Computed values

Crystal	Space group	Case	Method	Remark	Result
ZrNb3Ta2Au4	Amm2	-	PBEsol	-	speed of sound (longitudinal, polycrystalline) 4.425 km s⁻¹; transverse elastic wave velocity in the polycrystal 2.182 km s⁻¹; Debye temperature from elastic constants 280.2 K
LaRhPdSbAs	P4/nmm	-	TASK	-	density of states N(E) averaged over approximately E_F ± 0.2 eV 0.380 states/eV per atom
delta-Pd2Al3	P-3m1	W_Pd, on 1 of 18 sublattice sites	optB86b-vdW	-	density of states N(E) averaged over approximately E_F ± 0.4 eV 0.326 states/eV per atom
Ir4SeO7	R-3	closely spaced dopants	r2SCAN	-	d_min(Se–Se) 2.393 angstrom
scandium(III) telluride (Sc2Te3)	P-1	Bi_Te (4-fold site), on 1 of 18 sublattice sites	vdW-DF3-opt1	doubtful: it includes the strain energy of another functional's geometry	energy of substitution 1.9 eV
Ca2MnO3	Immm	-	LDA	-	V/N 12 Å³/atom
B6P2AsSb3	P3m1	-	HISS	-	calculated largest spacing between adjacent energy levels near the Fermi level 1.232 eV; calculated ε(lowest unoccupied) − ε(highest occupied) 1.232 eV
LaScSe2	-	(11-20)-oriented slab, thickness ≈ 12 Å, indices referred to the ordered cell, Lu substituted for the outermost La	r2SCAN	-	density of states N(E) averaged over approximately E_F ± 0.2 eV 0.517 states/eV per atom